The (001) surface of Li$_2$Cr$_2$O$_7$ (space group Pnma, No. 62) was studied in HSE06, as a correction to r2SCAN+rVV10 (remark: about 0.4 eV less on a face of like energy), where its HSE06 ionization potential equals 9.27 eV and its depth of the HSE06 conduction band edge below the vacuum level at the most stable surface equals 5.13 eV. Within HSE06, as a correction to r2SCAN+rVV10, the (010) surface of ZnV$_2$O$_6$ (space group Ccce, No. 68) is found to have a HSE06 ionization potential of 9.51 eV and a depth of the HSE06 conduction band edge below the vacuum level at the most stable surface of 6.71 eV.